Crystal	Symmetry	Case	Functional	Remark	Result	expt.
C<sub>20</sub>H<sub>10</sub>I<sub>8</sub>O<sub>4</sub>	#2	-	rVV10	-	density 3.264 g/cm³; mean distance to the nearest neighbour 1.389 Å; lattice constant a 5.428 Å; lattice constant b 7.039 Å; lattice constant c 18.27 Å; mean distance from the I site to its first shell of neighbours 2.131 Å	-
C2H7NS	Cc	at 3 GPa	HSEsol	-	computed band gap 5.0 eV	-
Ag<sub>2</sub>POF<sub>5</sub>	#44	-	SOGGA	-	mean electron mass 0.56 m_e	-
Nb<sub>2</sub>Cr<sub>3</sub>N<sub>5</sub>	#187	-	PBEsol+DMFT	-	largest lasting moment of a d shell in the paramagnet 0.816 μB; largest instantaneous moment of a d shell 2.034 μB; mass enhancement of the quasiparticles 1.572	-
In3AlP2Sb2	Amm2	-	r²SCAN	-	volume 29 Å³/atom	-
Cs<sub>2</sub>ScAlC<sub>4</sub>O<sub>12</sub>	#2	-	SCAN	-	computed band gap 4.6 eV	-
Cu<sub>3</sub>IrCd<sub>8</sub>	#221	-	PBEsol	-	density of states within about 0.4 eV of the Fermi level 0.396 states/eV per atom	-
Bi2AsSeCl	I-4m2	-	PBEsol	-	volume 27 Å³/atom	-
CaZnO<sub>2</sub>	#59	-	r²SCAN	doubtful: it includes the strain energy of another functional's geometry	energy of formation -2.4 eV/atom	-
Mo2TaV3C4	P-3m1	-	PBEsol	-	lowest optical phonon at the zone centre (negative if imaginary) -82.00 cm⁻¹	-
NbPt<sub>2</sub>SSe<sub>5</sub>	#156	-	rev-vdW-DF2	-	volume 21 Å³/atom	-
TlNiAlF6	P312	-	r²SCAN	-	bulk modulus 49 GPa	-
Ni<sub>3</sub>FePt<sub>4</sub>	#123	-	r²SCAN	-	density 15.78 g/cm³; mean distance to the nearest neighbour 2.630 Å; lattice constant a 2.713 Å; lattice constant c 14.47 Å; mean distance from the Ni site to its 12 nearest neighbours 2.655 Å	-
Mg<sub>6</sub>S<sub>5</sub>Te	#5	-	r²SCAN	-	energy of formation -1.5 eV/atom	-
Ba2CdPBi	Cmc21	-	PBEsol	doubtful: the gap is so narrow that the bands may be inverted	hole mass (harmonic mean over directions) 0.125 m_e	-
Ta<sub>6</sub>AlGaP	#174	-	r²SCAN	-	volume 17 Å³/atom	-
Ca3HfMn2O9	P-3m1	on the lattice of Sr3HfMn2O9	TASK	-	net moment 0.0 μB/atom	-
Bi2Se3	R-3m	-	WC	doubtful: the average over energy may be far from the value at the Fermi level itself, and can even change the other way	density of states within about 0.2 eV of the Fermi level 0.263 states/eV per atom	-
ErSnO	#129	-	PBEsol	-	density 8.425 g/cm³; mean distance to the nearest neighbour 2.488 Å; lattice constant a 3.929 Å; lattice constant c 7.712 Å; mean distance from the Er site to its 4 nearest neighbours 2.215 Å	-
Ca2Pb4Se3S3	P2/m	-	HSE06	-	energy of formation -1.1 eV/atom	-
RuCo<sub>4</sub>Al<sub>5</sub>	#123	-	HISS	-	volume 11 Å³/atom	-
C<sub>4</sub>Br<sub>4</sub>S<sub>3</sub>	#2	-1.5% biaxial strain in the (010) plane	r²SCAN+D3(BJ)	-	volume 22 Å³/atom	-
ordered Mg<sub>0.5</sub>Zn<sub>0.5</sub>SnP<sub>2</sub>O<sub>8</sub>	#12	-	DD-PBE0	-	computed band gap 6.3 eV	-
Ga<sub>4</sub>Al<sub>2</sub>PSb<sub>5</sub>	#146	-4.5% biaxial strain in the (10-10) plane	mTASK	-	computed smallest direct gap 0.450 eV	-
Ba2TlNbO6	R-3	-0.8% uniaxial strain along [0001]	HSE06	-	mean electron mass 0.35 m_e	-
Ir<sub>12</sub>Co<sub>2</sub>Ni	#87	+0.8% biaxial strain in the (001) plane	PBEsol	-	volume 14 Å³/atom	-
Cd4ZnSeTe4	Cm	-	HSE06	-	computed smallest direct gap 1.601 eV	-
RbAlP	#12	-	PET-MAD-S 1.6 (machine-learned potential)	without LO-TO splitting	top optical phonon 360 cm-1	-
CaMn<sub>2</sub>O<sub>3</sub>	#65	-	HSE06	-	energy of formation -2.0 eV/atom	-
Zr<sub>2</sub>Ti<sub>4</sub>GeAs<sub>2</sub>	#38	-	WC	-	computed band gap 0.0 eV	-
AuAgZn<sub>2</sub>In<sub>2</sub>	#156	-	r²SCAN	-	volume 20 Å³/atom	-
ZnBr2	I-42d	-	r²SCAN	-	lattice constant a 5.828 Å; lattice constant c 10.68 Å; density 4.122 g/cm³; mean distance to the nearest neighbour 2.423 Å	ZnBr2 (orthorhombic): density 4.22 g/cm³ (295 K)